DFT results

[HSE06-D3(BJ)//r²SCAN+rVV10] a-MoO3 surface (4.1 OH nm⁻²) representing the native oxide of molybdenum, reaction O-H* + Ru(acac)2(CO)2 → O-Ru(acac)(CO)2* + Hacac (Ru(acac)2(CO)2 = bis(acetylacetonato)dicarbonylruthenium), surface cell area 1.46 nm² (remark: r2SCAN+rVV10 missed its lab check on barriers; from a constrained structure, not a true saddle; one patch of a glass that a learned potential made): activation barrier from the adsorbed state = 0.91 eV, TS energy relative to separated reactants = -0.35 eV
[rev-vdW-DF2//r²SCAN+rVV10] α-cristobalite SiO2(101) with 4.9 single silanols per nm², reaction O-MoCl3(OH)* + H2O → O-MoCl2(OH)2* + HCl (co-reactant's ligand exchange; following O-H* + MoCl5 → O-MoCl4* + HCl and then O-MoCl4* + H2O → O-MoCl3(OH)* + HCl; the grafted Mo is bonded to one O of the surface), 1.63 nm² cell (remark: r2SCAN+rVV10 missed its lab check on barriers): activation energy from the adsorbed state = 0.82 eV, transition state energy with respect to the isolated reactants = -0.16 eV, reverse barrier height with respect to the products in their adsorbed state = 0.17 eV, Ea,overall incl. desorption (largest energy increase from any state to a later one) = 1.17 eV
[rev-vdW-DF2//r²SCAN+rVV10] clean Si0.75Ge0.25(001)-(2×1), coherently strained to the Si lattice constant (−1.0%), reaction P (adatom) + Si (top layer) → P (top layer) + Si (adatom) (an adatom's exchange into the top layer), 2.36 nm² supercell (remark: not checked against measurements; one random arrangement of the alloy): forward reaction barrier, Ea,fwd = 0.95 eV, Ea,rev = 0.87 eV, overall energy barrier (largest rise from any state to a later one) = 0.95 eV
[HSE06-D3(BJ)//r²SCAN+rVV10 with a ωB97M-V cluster correction] otherwise H-covered Ge(110), reaction Si3H8(g) → Si2H5* + SiH3* (dissociative adsorption) at two bonded surface atoms (bare Ge and bare Ge), 1.36 nm² cell (remark: r2SCAN+rVV10 missed its lab check on barriers): activation energy from the adsorbed state = 0.98 eV, transition state energy with respect to the isolated reactants = 0.30 eV, Ea,rev = 2.52 eV, overall energy barrier (largest rise from any state to a later one) = 0.98 eV
[r²SCAN+rVV10] amorphous Si3N4 with 4.3 F and 4.3 NH per nm², reaction BuSH → SBu* + H* (by S-H scission, opening one of the surface's Si-N bonds; BuSH = butanethiol), 1.16 nm² cell (remark: this method missed its lab check on barriers; its edge-sharing tetrahedra may be unusually reactive; one patch of a glass that a learned potential made; the slab has a lower form): activation barrier from the adsorbed state = 0.97 eV, TS energy relative to separated reactants = 0.27 eV
[HSE06-D3(BJ)//r²SCAN+rVV10] Si0.5Ge0.5(100)-(2×1) with one H per dimer atom, etch step (*Ge)2(*SiH)Ge(OH) + H2O(g) + H2O(g) → (*Ge)2Ge(OH)2 + *SiH2 + H2O(g) (H2O breaking the Ge-Si dimer bond, with a second H2O as the proton's relay), 1.22 nm² supercell (remark: r2SCAN+rVV10 missed its lab check on barriers; a higher saddle may lie on the way; a lower path may exist; one random arrangement of the alloy; the saddle covers only part of the step): activation energy from the adsorbed state = 1.44 eV, TS energy relative to separated reactants = 0.60 eV, energy barrier of the back reaction from the adsorbed products = 1.10 eV
[r²SCAN+rVV10] otherwise hydrogen-covered 4H-SiC(0001), reaction SiH3Cl(g) → SiH3* + Cl* (dissociative adsorption) at two neighbouring top atoms (bare Si and bare Si), 0.98 nm² supercell (remark: this method missed its lab check on barriers; a spin crossing wasn't calculated; its electronic state is in doubt): activation energy from the adsorbed state = 0.25 eV, transition state energy with respect to the isolated reactants = 0.00 eV, Ea,rev = 3.18 eV, overall energy barrier (largest rise from any state to a later one) = 0.25 eV
[HSE06-D3(BJ)//r²SCAN+rVV10] clean Si(001)-2×1, with one Sn atom in the nearest like top site that isn't bonded to the site, reaction PH3(g) → PH2* + H* (dissociative adsorption) at the two atoms of one dimer (bare Si and bare Si), 2.36 nm² cell (remark: r2SCAN+rVV10 missed its lab check on barriers; the adsorbed state is at another site): activation energy from the adsorbed state = 0.95 eV
[HSE06-D3(BJ)//r²SCAN+rVV10] otherwise H-covered Si(001)-2×1, with one P atom in the nearest like top site that isn't bonded to the site, reaction Cl* + H* → HCl(g) (recombinative desorption) at the two atoms of one dimer (Si-Cl and Si-H), no H on P, 2.36 nm² cell (remark: r2SCAN+rVV10 missed its lab check on barriers; a bare dimer is flat rather than buckled in some state; a lower path may exist; no saddle was found): forward reaction barrier, Ea,fwd = 2.99 eV, Ea,overall incl. desorption (largest energy increase from any state to a later one) = 2.99 eV
[r²SCAN+rVV10] bare Cu(111), reaction SiH2Cl* → SiH2* + Cl* (further dissociation; following SiH2Cl2 → SiH2Cl* + Cl*; the grafted Si is bonded to three Cu of the surface), 0.88 nm² cell (remark: not checked against measurements): forward reaction barrier, Ea,fwd = 0.29 eV, Ea,rev = 0.29 eV
[r²SCAN+rVV10] Si(111) with every top Si atom bearing a single F, etch step (*Si)3Si• + C2F6(g) → (*Si)3SiF + CF3(CF2)(g) (the dangling bond taking F from C2F6), 1.15 nm² supercell (remark: this method missed its lab check on barriers; semilocal DFT tends to lower or remove radicals' barriers): activation energy from the adsorbed state = 1.02 eV, TS energy relative to separated reactants = 0.75 eV, energy barrier of the back reaction from the adsorbed products = 1.35 eV, Ea,overall (largest rise from any state to a later one, incl. desorption) = 1.02 eV
[HSE06-D3(BJ)//r²SCAN+rVV10] amorphous WO3 with 4.1 OH per nm² (a model of tungsten's native oxide), reaction O-H* + Hf(NMe2)4 → O-Hf(NMe2)3* + HNMe2 (with further changes of bonds; Hf(NMe2)4 = tetrakis(dimethylamido)hafnium), 1.46 nm² cell (remark: r2SCAN+rVV10 missed its lab check on barriers; from a constrained structure, not a true saddle; one patch of a glass that a learned potential made): activation barrier from the adsorbed state = 0.42 eV, TS energy relative to separated reactants = -1.25 eV
[ωB97M-V//r²SCAN+rVV10] bare α-Al2O3(0001), etch step *OH + *OH → *O + H2O(g) (H2O forming from OH and a neighbouring OH; once the site has reacted with 2 HF), 1.37 nm² cell (remark: not checked against measurements; the initial surface may have a lower form): ΔE‡ = 1.56 eV, energy barrier of the back reaction from the adsorbed products = 0.02 eV
[ωB97M-V//r²SCAN+rVV10] hydroxylated wurtzite ZnO(10-10), with 3.0 terminal OH, 3.0 bridging OH and 3.0 H2O per nm², reaction O-H* + SiMe3(NMe2) → O-SiMe3* + HNMe2 (first ligand exchange), 1.34 nm² cell (remark: r2SCAN+rVV10 missed its lab check on barriers): activation energy from the adsorbed state = 0.52 eV, transition state energy with respect to the isolated reactants = -0.20 eV, reverse barrier height with respect to the products in their adsorbed state = 0.74 eV, Ea,overall incl. desorption (largest energy increase from any state to a later one) = 0.52 eV
[RPBE//r²SCAN+rVV10] bare anatase TiO2 (101) slab, etch step CH3Cl(g) → CH3 (on 1 O) + Cl (on 1 Ti) (CH3Cl breaking its C-Cl bond), 1.16 nm² supercell (remark: not checked against measurements): activation energy from the adsorbed state = 1.78 eV, TS energy relative to separated reactants = 1.83 eV, reverse reaction barrier = 1.75 eV, overall barrier (largest rise from any state to a later one) = 1.83 eV
[optB88-vdW//r²SCAN+rVV10] amorphous HfO2 surface with an OH density of 6.7 nm⁻², reaction Si(nBu)(OH)3 → Si(nBu)(OH)2* + OH* (Si(nBu)(OH)3 = butyltrihydroxysilane), surface cell area 1.19 nm² (remark: r2SCAN+rVV10 missed its lab check on barriers; one patch of a glass that a learned potential made; other bonds change too): activation barrier from the adsorbed state = 0.82 eV, TS energy relative to separated reactants = -1.10 eV
[RPBE//r²SCAN+rVV10] bare (110) face of tungsten, reaction C2F3O* → CF3* + CO* at a full inhibitor layer of CF3COOH (bound by CF3COOH → C2OF3* + O* + ½ H2; 3.4 per nm²), surface cell area 1.48 nm² (remark: r2SCAN+rVV10 missed its lab check on layers' densities and losses): activation energy (E_act) = 1.82 eV
[optB88-vdW//r²SCAN+rVV10] bare (0001) face of ruthenium, reaction HfI4 → HfI3* + I*, surface cell area 1.01 nm² (remark: r2SCAN+rVV10 missed its lab check on barriers; other bonds change too): activation barrier from the adsorbed state = 0.04 eV, TS energy relative to separated reactants = -4.64 eV
[r²SCAN+rVV10] (3 NH2 + 1 NH3) per 4 top Al atoms on AlN(0001), reaction N-H* + MoCp2H2 → N-MoH(C5H5)2* + H2 (MoCp2H2 = bis(cyclopentadienyl)dihydridomolybdenum), surface cell area 1.00 nm² (remark: this method missed its lab check on barriers; a higher saddle may lie on the way; the polar slab has an unscreened field): activation barrier from the adsorbed state = 3.68 eV, TS energy relative to separated reactants = 2.98 eV
[r²SCAN+rVV10] amorphous MgSiO3 network, reaction Mg-O + H2O → Mg-OH + H-O of one molecule with one Mg-O bond, one representative bond of length 1.99 Å between the attacked Mg (bound to 5 O) and the departing O (bound to 1 Si and 2 Mg, at 121° and 145° to the bond) (remark: barely checked against measurements; a learned potential made the glass; other bonds change too; probably about 0.2 eV too low, to judge by coupled cluster on molecules; the search is unsure in glasses with a metal; includes the molecule's move from another atom, where it may react more easily; the attacked bond doesn't fully break; the product is barely a minimum): activation energy relative to the molecule's lowest-energy state next to the bond = 0.88 eV
[rev-vdW-DF2//r²SCAN+rVV10] bare TiN(100), reaction MoO2Cl2 → MoO2Cl* + Cl* at a full inhibitor layer of pivalic acid (bound by tBuCOOH → C5H9O2* + ½ H2; 3.9 per nm²), 1.78 nm² cell (remark: not checked against measurements; its electronic state is in doubt; the adsorbed precursor is ionized, so this holds only at about one per cell; the reference layer relaxed to a lower form): activation barrier from the adsorbed state = 2.12 eV
[rev-vdW-DF2//r²SCAN+rVV10] fluorinated rutile SnO2(110) (4.7 terminal F/nm², 4.7 bridging F/nm²), etch step *SnF + HCl(g) → *SnF-Cl + H (on 1 F) (HCl splitting its H-Cl bond), 1.29 nm² supercell (remark: not checked against measurements; sensitive to the slab's thickness): activation energy from the adsorbed state = 1.03 eV, TS energy relative to separated reactants = 0.74 eV
[rev-vdW-DF2//r²SCAN+rVV10] bare Mo(110), reaction Hf(MeCp)2Me(OMe) → Hf(MeCp)2Me* + OMe* (Hf(MeCp)2Me(OMe) = methoxo(methyl)bis(methylcyclopentadienyl)hafnium), 1.12 nm² cell (remark: r2SCAN+rVV10 missed its lab check on barriers; a higher saddle may lie on the way; crowded by its periodic images; the adsorbed molecule has a nearly broken bond): activation barrier from the adsorbed state = 0.66 eV
[RPBE//r²SCAN+rVV10] clean GaN(10-10) surface, etch step CF4(g) → CF3 (on 1 Ga and 1 N) + F (on 1 Ga) (CF4 breaking its C-F bond), cell area 0.99 nm² (remark: not checked against measurements): activation energy from the adsorbed state = 1.79 eV, barrier height relative to the separated reactants = 1.97 eV, Ea,rev = 3.75 eV, overall energy barrier (largest rise from any state to a later one) = 1.97 eV